Calculated properties

Compound	Symmetry	System	Theory	Remark	Result
Al4InLa5	P4/mmm	neutral La vacancy (site 3 of 3), 40-site supercell, all Δμ = 0 relative to the elemental phases	HSE06	doubtful: it includes the strain energy of another functional's geometry	defect formation enthalpy ΔH_f 2.3 eV
Fe3Co3Ni	R3m	(11-20) surface, 6.2 Å film	PBEsol	-	computed band-gap energy 0.0 eV